* Co4Ni2Pt3Cu in Cm: DFT (r2SCAN) net moment 1.1 μB/atom
* Ti4NiC2 in Cmcm, Fe substituting for Ni, substituted fraction x = 1/6: DFT-LDA density of states within about 0.4 eV of the Fermi level 0.615 states/eV per atom
* PdCuZnAl (110) in F-43m, t_film = 8.4 Å: hybrid DFT (HSE06) (remark: doubtful: it includes the strain energy of another functional's geometry) surface energy 1.3 J/m2
* BaRh2Zn2 in I4/mmm, Cs substituting for Ba, 1 in 5: MACE-MPA-0 (machine-learned potential) substitution energy 2.0 eV
* CuMn5S8 in F-43m: HISS largest spin moment on one atom 4.098 μB
* B2 CoGa in Pm-3m: DFT-LDA density of states within about 0.4 eV of the Fermi level 0.632 states/eV per atom
* Mg2AgAlTe4 in I-42m, Ti substituting for Al, substituted fraction x = 1/5: DFT (r2SCAN) substitution energy 0.2 eV
* CaPtN in P42/mmc, neutral N vacancy, 24 atoms per supercell: hybrid DFT (HSE06) density of states within about 0.4 eV of the Fermi level 0.200 states/eV per atom
* Na2CdBr4 in Cmmm, neutral Na antisite on the Cd site, 28 atoms per supercell: DSH calculated gap between filled and empty levels 0.000 eV, net spin moment of the cell 1 μB, largest spin moment on one atom 0.193 μB
* Cr23C6 in Fm-3m, Li substituting for Cr (12-fold site), 1 in 23: r2SCAN+rVV10 substitution energy -0.3 eV
* SnGe in P-4m2, Sb substituting for Sn (site 1 of 2), 1 in 16: DFT (r2SCAN) lattice constant a 4.349 Å, lattice constant c 12.30 Å, mean distance from the doped site to its 4 nearest neighbours 2.776 Å, change in volume per atom 0.772 %
* RbZnP in P63/mmc, Ge substituting for P, substituted fraction x = 1/18: DFT (PBEsol) calculated widest gap near the Fermi level 0.494 eV, calculated gap between filled and empty levels 0.000 eV
* La2TaN3O (100) in Immm, t_film = 7.9 Å: hybrid DFT (HSE06) ionization energy 3.4 eV
* Ti2NiAs in P21/m, (100) surface, 9.3 Å film: DFT (PBEsol) surface energy 1.9 J/m2
* NbMoCuAl3 in P63mc: revTPSS density of states within about 0.4 eV of the Fermi level 0.369 states/eV per atom
* tetragonal perovskite cesium strontium chloride: PET-OMAD-S (machine-learned potential) energy of formation -2.3 eV/atom
* HfNiP in P63/mmc: PBEsol+DMFT largest lasting moment of a d shell in the paramagnet 0.046 μB, largest instantaneous moment of a d shell 0.984 μB, mass enhancement of the quasiparticles 1.081
* orthorhombic TlO4Cl (001), t_film = 7.5 Å: HSEsol+SOC calculated band gap 5.9 eV
* HfAuN (11-20) in R-3m, t_film = 10.5 Å: DFT (r2SCAN) ionization energy 4.2 eV
* ordered WS1.5Te0.5 in C2/m: r2SCAN+D3(BJ) energy of formation -0.7 eV/atom
* α-gallium oxide in R-3c: hybrid DFT (HSE06) calculated widest gap near the Fermi level 4.640 eV, calculated gap between filled and empty levels 4.640 eV; vs expt.: band gap 5.1 eV (α, corundum)
* Ta6FeIr in Pm-3: hybrid DFT (HSE06) density of states within about 0.4 eV of the Fermi level 0.391 states/eV per atom
* BaAg2HfSe4 (001) in I222, t_film = 4.2 Å: hybrid DFT (HSE06) mean distance to the nearest neighbour 2.627 Å, distance between the film's outermost nuclei 2.869 Å, shortest distance between two atoms 2.525 Å
* V2MoFe in Fm-3m, (110) surface, 6.2 Å film: DFT-LDA work function 5.1 eV